Calculated properties

When the (010) surface of monoclinic Ga<sub>2</sub>Te<sub>3</sub> in Cc (slab thickness = 19.3 Å) is calculated with PBE+D3 (remark: doubtful: it includes the strain energy of another functional's geometry), the surface energy per unit area is 0.46 J/m^2.
We ran DFT (PBEsol) on the (10-11) surface of Au2In3Sn in R-3m (4.0 Å film) and found that its surface energy per unit area is 0.73 J/m^2.
When the (100) surface of orthorhombic ordered Hf<sub>0.5</sub>Ti<sub>0.5</sub>O<sub>2</sub> in Pmn2<sub>1</sub> (slab thickness = 5.8 Å) is calculated with PBEsol+U (remark: doubtful: it includes the strain energy of another functional's geometry), the surface energy per unit area is 0.48 J/m^2.
When the (010) surface of monoclinic Al<sub>5</sub>Cu<sub>4</sub>Fe in C2/m (slab thickness = 8.0 Å) is calculated with EAM (force field), the surface energy per unit area is 1.15 J/m^2.
When the (110) surface of B3 MgO (slab thickness = 16.3 Å) is calculated with DFT (r2SCAN), the surface energy per unit area is 1.54 J/m^2. Experiment gives MgO (Fm-3m) a mean surface energy of 1 J/m² (298 K, in vacuum).
We ran RPBE on the (11-20) surface of PbCdSTe in R3m (8.5 Å film) (remark: doubtful: it includes the strain energy of another functional's geometry) and found that its surface energy per unit area is 0.00 J/m^2.
When the (110) surface of InSb (slab thickness = 13.8 Å) is calculated with LAK (remark: doubtful: it includes the strain energy of another functional's geometry), the surface energy per unit area is 0.43 J/m^2.
When the (001) surface of cubic As<sub>2</sub>Pd in Pa-3 (slab thickness = 12.2 Å) is calculated with DFT (PBEsol) (remark: doubtful: it includes the strain energy of another functional's geometry), the surface energy per unit area is 0.89 J/m^2.
When the (110) surface of orthorhombic Co<sub>3</sub>La<sub>2</sub> in Cmce (slab thickness = 4.3 Å) is calculated with DFT (PBEsol), the surface energy per unit area is 0.98 J/m^2.
We ran DFT (PBEsol) on the (110) surface of LiPdAgIn in F-43m (9.0 Å film) and found that its surface energy per unit area is 1.09 J/m^2.
We ran DFT (PBE) on the (0001) surface of corundum-type Ti2O3 in R-3c (4.6 Å film) (remark: doubtful: it includes the strain energy of another functional's geometry) and found that its surface energy per unit area is 1.12 J/m^2.
When the (0001) surface of hcp Cu in P63/mmc (8.3 Å film) is calculated with DFT (r2SCAN) (remark: doubtful: it includes the strain energy of another functional's geometry), the surface energy per unit area is 1.51 J/m^2. Experiment gives Cu (fcc, Fm-3m) a mean surface energy of 1.7 J/m².
We ran DFT (LDA) on the (001) surface of orthorhombic GeNi (slab thickness = 8.5 Å) and found that its surface energy per unit area is 1.79 J/m^2.
When the (010) surface of monoclinic ordered Sc<sub>0.5</sub>Al<sub>0.25</sub>In<sub>0.25</sub>N in Cm (slab thickness = 6.3 Å) is calculated with DFT (PBEsol), the surface energy per unit area is 2.21 J/m^2.
When the (010) surface of monoclinic O<sub>5</sub>TaV in P2<sub>1</sub>/m (slab thickness = 5.6 Å) is calculated with DFT (PBEsol), the surface energy per unit area is 0.57 J/m^2.
When the (010) surface of ZrTiSi2 in Pmc21 (5.1 Å film) is calculated with PET-OMat-S (machine-learned potential), the surface energy per unit area is 2.13 J/m^2.
We ran PET-OMat-S (machine-learned potential) on the (010) surface of orthorhombic ordered Hf<sub>1.5</sub>Ti<sub>0.5</sub>N in Amm2 (slab thickness = 15.0 Å) and found that its surface energy per unit area is 2.00 J/m^2.
When the (010) surface of monoclinic N<sub>2</sub>OTiZr in Cc (slab thickness = 5.4 Å) is calculated with MACE-MPA-0 (machine-learned potential), the surface energy per unit area is 1.28 J/m^2.
When the (111) surface of fluorite-type AuGa<sub>2</sub> (slab thickness = 10.7 Å) is calculated with PET-OMat-S (machine-learned potential), the surface energy per unit area is 0.51 J/m^2.
When the (001) surface of orthorhombic Mo<sub>2</sub>W in Cmcm (slab thickness = 8.9 Å) is calculated with DFT (LDA) (remark: doubtful: it includes the strain energy of another functional's geometry), the surface energy per unit area is 3.54 J/m^2.
When the (11-20) surface of rhombohedral ordered PbS<sub>0.6</sub>Se<sub>0.2</sub>Te<sub>0.2</sub> in R3m (slab thickness = 4.3 Å) is calculated with DFT (PBEsol), the surface energy per unit area is 0.26 J/m^2.
We ran DFT (PBE) on the (010) surface of monoclinic ordered Hf<sub>0.5</sub>Zr<sub>0.5</sub>Si in P2<sub>1</sub>/m (slab thickness = 7.6 Å) and found that its surface energy per unit area is 1.81 J/m^2.
We ran MEAM (force field) on the (100) surface of orthorhombic FePd<sub>3</sub> in Pmmn (slab thickness = 4.4 Å) and found that its surface energy per unit area is 1.68 J/m^2.
When the (100) surface of tetragonal CuIn<sub>4</sub>Li in I422 (slab thickness = 10.1 Å) is calculated with MACE-MPA-0 (machine-learned potential), the surface energy per unit area is 0.48 J/m^2.
We ran PET-OMAD-S+D3(BJ) (machine-learned potential) on the (001) surface of monoclinic AsIr<sub>2</sub>S<sub>2</sub>Sb in P2<sub>1</sub> (slab thickness = 17.7 Å) and found that its surface energy per unit area is 1.89 J/m^2.
We ran RPBE on the (110) surface of CoNiAl2 in P4/mmm (6.0 Å film) (remark: doubtful: it includes the strain energy of another functional's geometry) and found that its surface energy per unit area is 1.62 J/m^2.
When the (100) surface of orthorhombic TaW in Cmmm (slab thickness = 9.7 Å) is calculated with vdW-DF (remark: doubtful: it includes the strain energy of another functional's geometry), the surface energy per unit area is 3.45 J/m^2.
We ran EAM (force field) on the (110) surface of cubic MoTi in Pm-3m (slab thickness = 6.6 Å) and found that its surface energy per unit area is 1.70 J/m^2.
We ran PET-OMAD-S (machine-learned potential) on the (10-10) surface of rhombohedral ordered Hf<sub>0.5</sub>Zr<sub>0.5</sub>C in R-3m (slab thickness = 3.8 Å) and found that its surface energy per unit area is 2.88 J/m^2.
We ran DFT (PBE) on the (100) surface of tetragonal ordered InAs<sub>0.2</sub>Sb<sub>0.8</sub> in I-4m2 (slab thickness = 4.7 Å) and found that its surface energy per unit area is 0.30 J/m^2.
When the (101) surface of tetragonal BNi<sub>2</sub> in I4/mcm (slab thickness = 8.0 Å) is calculated with PET-OMat-S (machine-learned potential), the surface energy per unit area is 2.27 J/m^2.
When the (11-20) surface of trigonal HgMgTe<sub>3</sub>Zn in P3m1 (slab thickness = 9.0 Å) is calculated with DFT (PBE) (remark: doubtful: it includes the strain energy of another functional's geometry), the surface energy per unit area is 0.24 J/m^2.